Simulation summary

Formula  Case  Theory  Remark  Binding energy of the Rh 3d5/2 photoemission line (zero at the Fermi level, calibrated using one measured line) [eV]  Rh 3d5/2 chemical shift referenced to the substrate's own Rh 3d5/2 line [eV]  Rh 3d5/2 initial-state shift vs. the substrate line [eV]  Rh 3d5/2 final-state shift vs. the substrate line [eV]
Rh(111) (clean surface)  surface Rh atom (bonded to 9 Rh, and to N and Si of the adsorbate; 0.1 Å above the adsorbate-free surface's top heavy atom) beside reacted SiMe3(NHSiMe3) (split into C4H13NSi2 (on Rh) and 2 × CH3 (on Rh)), coverage 1.01 per nm²  r2SCAN ΔSCF on r2SCAN+rVV10 geometries  its lab check passed, but had no case like this; other products may be lower  307.12  -0.10  -0.23  0.13